With ωB97X-D3(BJ), we obtain for gaseous WOCl4 an electric dipole moment of 0.46 D. Calculations on the elementary step PF3* + * → PF2* + F* on Rh(211) with r2SCAN+rVV10//rev-vdW-DF2 (remark: not checked against measurements; the slab's lower magnetic state isn't used) yield a reaction energy at infinite separation of the adsorbed species of -0.17 eV. Calculations on the reaction GaF2I(g) → GaFI(g) + F(g) with B2GP-PLYP-D3(BJ)//ωB97X-D3(BJ) (remark: not checked against measurements) yield a D_0 of 5.08 eV. With HSE06, we obtain for a Ge interstitial defect (Ge_i) in diamond cubic silicon (lowest-energy configuration for each charge state) a relaxation volume of the defect with charge +2, electron chemical potential at the VBM of 16.5 Å³, a defect relaxation volume in charge state +2 at EF = E_CBM of 10.8 Å³, a sensitivity of the defect formation energy to biaxial tensile strain in the (001) plane, charge state +2, electron chemical potential at the VBM of -127 meV/% and a formation energy strain slope, uniaxial tension ∥ [110], q = +2, EF − E_VBM = 0 of -59 meV/%. Calculations on one Kr atom in hydrogenated amorphous SiCN with 39 atomic percent hydrogen (simulated as Si36N22C28H54) with transition-state theory on PBE0-D3(BJ) on r2SCAN+rVV10 geometries (remark: not checked against measurements; the glass is a bond-switching model; uncertain by an order of magnitude or more; a real film may be far more permeable) yield a log10 permeability in mol/(m s Pa) at 25 °C (dilute-gas limit, median of 5 cells) of -28.8, a log10 permeability in mol/(m s Pa) at 200 °C (dilute-gas limit, median of 5 cells) of -23.5 and a log10 permeability in mol/(m s Pa) at 400 °C (dilute-gas limit, median of 5 cells) of -20.7. With r2SCAN+rVV10, we obtain for the reaction MoO2Cl2 → MoO2Cl* + Cl* at a full inhibitor layer of butanethiol (bound by BuSH + OH* → C4H9S* + H2O; 5.2 per nm²), less one molecule per cell, on amorphous InGaZnO4 with 6.9 OH per nm² (1.16 nm² cell) (remark: not checked against measurements; one patch of a glass that a learned potential made; the slab has a lower form) a reaction energy with the products still adsorbed, referenced to the separated reactants of -1.14 eV. Calculations on the gas-phase reaction [Cu(iPr-fmd)]2 → 2 Cu(iPr-fmd) (iPr-fmd: N,N'-diisopropylformamidinato) with a collision-limit estimate on r2SCAN-D4//PBE0-D3(BJ) (remark: not checked against measurements; the functionals disagree widely) yield a log10(k∞,max/s⁻¹) at 200 °C of -34.9, a log10(k∞,max/s⁻¹) at 300 °C of -25.1 and a log10(k∞,max/s⁻¹) at 400 °C of -18.3. Calculations on a Ga atom (bonded to 6 O at 1.87 to 2.28 Å) in In-Ga-Zn oxide (amorphous, 1:4:1 metal atomic ratio) (defect-free, melt-quenched sample 2) with LAK on r2SCAN geometries (remark: such values missed their lab check; a learned potential made the glass; the sign means little, as η is near 1) yield a ⁷¹Ga quadrupolar coupling constant C_Q of 14.3 MHz. Calculations on P21/c Hf0.5Zr0.5O2 with 12.5% of the cations replaced by Lu and 12.5% by Ta (cell and ions relaxed to zero stress, single Hf12Zr12Lu4Ta4O64 SQS cell) with LDA (remark: not checked against measurements) yield a relative energy (polar Pca2_1 phase = 0) of -35.3 meV per formula unit. With r2SCAN-D4//ωB97X-D3(BJ), we obtain for gaseous ZrCp(NMe2)2 (name: (cyclopentadienyl)bis(dimethylamido)zirconium) (remark: not checked against measurements) a vertical ionization potential of 5.38 eV and an IP_ad of 5.23 eV. Calculations on a Mn substitutional on Zn (Mn_Zn) in wurtzite zinc(II) oxide [#186] (charge +1, spin 2, about Cs symmetry, nucleus: O with 1 Mn at 1.94 Å and 3 Zn at 2.00 to 2.02 Å, 1.94 Å from the atom with the most spin) with r2SCAN on HSE06 geometries (remark: in a test radical the isotropic part was over 25% off the all-electron value) yield a ¹⁷O Fermi contact term of -12.4 MHz and an anisotropic part b of the ¹⁷O hyperfine interaction (A∥ = a_iso + 2b) of 2.03 MHz. Calculations on polar orthorhombic (Pca21) ZrO2 with Gd on 12.5% of the cation sites and Nb on 12.5% of the cation sites (stress-free, one quasi-random Zr24Gd4Nb4O64 cell) with r2SCAN (remark: not checked against measurements) yield a unit-cell edge length a of 5.318 Å, a b of 5.101 Å and a c-axis length of 5.130 Å. With ωB97M-V//ωB97X-D3(BJ), we obtain for the ligand redistribution MoO2F2(g) + SiH2Cl2(g) → MoH(O)2F(g) + SiHCl2F(g) an Eckart tunnelling factor κ at 100 °C for the highest TS of 1, an Eckart tunnelling factor κ at 200 °C for the highest TS of 1, an Eckart tunnelling factor κ at 300 °C for the highest TS of 1 and an Eckart tunnelling factor κ at 400 °C for the highest TS of 1. With harmonic transition-state theory on RPBE//rev-vdW-DF2, we obtain for the formation of 2 phosphorus adatoms from adsorbed P2 on silicon-terminated IrSi(011) in the b < a < c cell setting a base-10 logarithm of the forward reaction rate constant in s⁻¹ at 200 °C of 3.6, a base-10 logarithm of the forward reaction rate constant in s⁻¹ at 300 °C of 5.2, a base-10 logarithm of the forward reaction rate constant in s⁻¹ at 400 °C of 6.3 and a log10 kb (s⁻¹ per site, unit coverages) at 300 °C of 8.6. Calculations on wurtzite AlN with 16.7% Mg and 16.7% Si on the cation sublattice ((0001) growth plane, +3% biaxial strain, one quasi-random Al32Mg8Si8N48 simulation cell, free of domain walls) with PBEsol (remark: not checked against measurements) yield a piezoelectric stress constant e33 of 2.20 C/m2, a piezoelectric stress constant e31 of -0.45 C/m2, a piezoelectric stress constant e15 of -0.13 C/m2 and an e31,f of -1.39 C/m2. Calculations on a full inhibitor layer of aniline (bound by aniline + OH* → C6H6N* + H2O) on OH-terminated disordered RuO2 layer on Ru(0001) at 3.8 OH/nm², modelling native ruthenium oxide (in-plane cell area 1.57 nm², areal density of 3.8 molecules/nm²) with rev-vdW-DF2//r2SCAN+rVV10 (remark: r2SCAN+rVV10 missed its lab check on layers' densities and losses; its electronic state is in doubt; one patch of a glass that a learned potential made; sensitive to the site; the layer with a gap isn't in its best packing) yield a reaction energy of re-inserting the least stable molecule into the layer of -0.62 eV. Calculations on Ta(NtBu)(NEt2)3 adsorbed on amorphous Si3N4 with 4.3 NH2 and 4.3 NH per nm² (coverage 0.43 × 10¹⁴ cm⁻², molecular state) with HSE06-D3//r2SCAN+rVV10 (remark: not checked against measurements; one small patch, and a learned potential made the glass; the surface is metastable, as it has a lower form) yield an adsorption energy, negative when adsorption is favourable of -1.36 eV. Calculations on an O vacancy holding one H in amorphous In-Ga-Zn oxide (In:Ga:Zn = 1:3:2) (mean over sites) with HSE06 + transition-state theory with r2SCAN prefactors (remark: a learned potential made the glass; not checked against measurements) yield a log10 k_hop(100 °C) in s⁻¹, minimum-Ea transfer of H from a metal cation to a lattice oxygen giving OH, charge state +1 of -2.5, a log10 k_hop(250 °C) in s⁻¹, minimum-Ea transfer of H from a metal cation to a lattice oxygen giving OH, charge state +1 of 2.0 and a log10 k_hop(400 °C) in s⁻¹, minimum-Ea transfer of H from a metal cation to a lattice oxygen giving OH, charge state +1 of 4.5. With r2SCAN+rVV10, we obtain for tetragonal (P42/nmc) HfO2 with Sn on 3.12% of the cation sites and uncompensated vacancies on 3.12% of the O sites (stress-free, one quasi-random Hf31SnO62 cell) (remark: not checked against measurements; the cell is held, and may deform if free) a tr(ε∞)/3 of 5.02. Calculations on tetragonal BaGe2Mg2 [#139] (r2SCAN-relaxed structure) with r2SCAN with spin–orbit coupling yield an average carrier speed at the Fermi level of 4.85 ×10⁵ m/s. With HSE06, we obtain for wurtzite ZnO with Li on 8.33% of the cation sites and B on 8.33% of the cation sites (stress-free, one quasi-random Zn40Li4B4O48 cell) (remark: not checked against measurements) a unit-cell edge length a of 3.221 Å and a c-axis length of 5.114 Å. Calculations on the reaction SiBr2Cl2* → SiBr2Cl* + Cl* on Si-terminated hexagonal MoSi2(10-11) with harmonic transition-state theory on optB88-vdW//rev-vdW-DF2 (remark: the same calculation in rev-vdW-DF2 missed its lab check on barriers) yield a base-10 logarithm of the forward reaction rate constant in s⁻¹ at 200 °C of 4.0, a base-10 logarithm of the forward reaction rate constant in s⁻¹ at 300 °C of 5.5, a base-10 logarithm of the forward reaction rate constant in s⁻¹ at 400 °C of 6.5 and a log10 of the fraction of gas-phase collisions with the surface that lead to reaction at 300 °C of -6.5. Calculations on the gas-phase dissociation AlMe2(SiMe3)⁺ → AlMe(SiMe3) + CH3⁺ with ωB97M-V//ωB97X-D3(BJ) (remark: not checked against measurements) yield a ΔE_diss(0 K) of 5.73 eV. With transition-state theory with Eckart tunneling on r2SCAN-D4//ωB97X-D3(BJ), we obtain for the gas-phase reaction Si(CH3)3(NHSi(CH3)3) + SiH(OSiH3)3 → Si(CH3)3(Si(OSiH3)3) + Si(CH3)3(NH2) (second reactant: a molecular model of a hydride; surface modeled: silica) (remark: not checked against measurements) a decadic logarithm of the reaction rate constant in cm³ per molecule per second at 100 °C in the high-pressure limit of -47.3, a decadic logarithm of the reaction rate constant in cm³ per molecule per second at 200 °C in the high-pressure limit of -40.9, a decadic logarithm of the reaction rate constant in cm³ per molecule per second at 300 °C in the high-pressure limit of -36.6 and a decadic logarithm of the reaction rate constant in cm³ per molecule per second at 400 °C in the high-pressure limit of -33.7.